DFT-r2SCAN run on NaAlSe2 (I-42d) finished: Debye temperature from elastic constants = 204.5 K
DFT-PBEsol run on AgAuCuSn (P21/m) finished: Debye temperature from elastic constants = 177.3 K
PET-OMat-S (machine-learned potential) run on AgSbS3 (C2/m) finished: Debye temperature from elastic constants = 186.9 K
DFT-PBEsol run on ordered FrBr0.4I0.6 (C2/m) finished: Debye temperature from elastic constants = 83.62 K
PET-OMat-S (machine-learned potential) run on MgAgInS3 (Cm) finished: Debye temperature from elastic constants = 233.6 K
PET-OMAD-S (machine-learned potential) run on Al5AsTe3Se (Imm2) finished: Debye temperature from elastic constants = 264.1 K
SevenNet-0+D3(BJ) (machine-learned potential) run on Zn8Se4Te3S (R3m) finished: Debye temperature from elastic constants = 198.8 K
DFT-r2SCAN run on ordered MgTe0.25S0.75 (Cm) finished: Debye temperature from elastic constants = 299.9 K
MACE-MPA-0+D3(BJ) (machine-learned potential) run on Rb2Ga2As2O (C2/m) finished: Debye temperature from elastic constants = 232.4 K
DFT-PBEsol run on RuCo5Al6 (Cmmm) finished: Debye temperature from elastic constants = 645.5 K
DFT-PBEsol run on TaMoAs2 (P-3m1) finished: Debye temperature from elastic constants = 435.6 K
DFT-PBEsol run on Sr4Cu2Al3 (C2/m) finished: Debye temperature from elastic constants = 238.6 K